DFT results

When a (11-20) slab of strontium aluminum silicide SrAlSi [P-6m2] (10.6 Å thin film) is calculated with r²SCAN, the density of states within about 0.2 eV of the Fermi level is 0.398 states/eV per atom. When a (0001) slab of tungsten silicide (thickness ≈ 9 Å, Sn substituted for the outermost Si) is calculated with r²SCAN, the density of states within about 0.2 eV of the Fermi level is 0.625 states/eV per atom. We ran r²SCAN on orthorhombic tungsten monophosphide and found that its density of states within about 0.2 eV of the Fermi level is 0.367 states/eV per atom. We ran r²SCAN on a (100) slab of zirconium tantalum carbide ZrTa4C5 [C2/m] (13.7 Å thin film) and found that its density of states within about 0.2 eV of the Fermi level is 0.303 states/eV per atom. We ran GGA-PBE on the (100) surface of PdNiSi2 [Pmn21] (8.5 Å film) and found that its density of states within about 0.2 eV of the Fermi level is 0.398 states/eV per atom. When C54 titanium disilicide (001) [Fddd] (6.4 Å thin film) is calculated with GGA-PBEsol, the density of states within about 0.2 eV of the Fermi level is 0.919 states/eV per atom. When intermetallic CuAl7 (110) [Pmmm] (6.8 Å thin film) is calculated with GGA-PBEsol (remark: doubtful), the density of states within about 0.2 eV of the Fermi level is 0.367 states/eV per atom. When a (110) slab of titanium chromium nitride TiCrN2 [P4/mmm] (4.2 Å thin film) is calculated with GGA-PBEsol, the density of states within about 0.2 eV of the Fermi level is 0.518 states/eV per atom, the spin polarisation near the Fermi level is 18.48 % and the largest spin moment on one atom is 1.638 μB. When α-lanthanum carbide (001) (13.1 Å thin film) is calculated with LDA, the density of states within about 0.2 eV of the Fermi level is 0.312 states/eV per atom. When intermetallic WNi4 (110) [I4/m] (4.0 Å thin film) is calculated with GGA-PBE, the density of states within about 0.2 eV of the Fermi level is 1.227 states/eV per atom. We ran LDA (VWN) on rock-salt zirconium(III) nitride (110) (6.5 Å thin film) and found that its density of states within about 0.2 eV of the Fermi level is 0.496 states/eV per atom. We ran r²SCAN on a 2D sheet of zirconium titanium tin telluride ZrTi2SnTe8 [P2/m] (N = 2 layers) and found that its density of states within about 0.2 eV of the Fermi level is 0.358 states/eV per atom. When a (11-20) slab of tantalum indium sulfide TaInS2 [P-6m2] (10.0 Å thin film) is calculated with GGA-PBE (remark: doubtful), the density of states within about 0.2 eV of the Fermi level is 0.424 states/eV per atom. We ran optB88-vdW on intermetallic Zr2Ir (101) [I4/mcm] (4.3 Å thin film) and found that its density of states within about 0.2 eV of the Fermi level is 1.234 states/eV per atom. We ran GGA-PBE on intermetallic MnNiAgGa (110) [P4mm] (8.1 Å thin film) and found that its density of states within about 0.2 eV of the Fermi level is 0.673 states/eV per atom, its spin polarisation near the Fermi level is -29.54 % and its largest spin moment on one atom is 3.824 μB. When intermetallic Mn2PtNi (110) [Pmmm] (4.2 Å thin film) is calculated with LDA (remark: doubtful), the density of states within about 0.2 eV of the Fermi level is 1.356 states/eV per atom.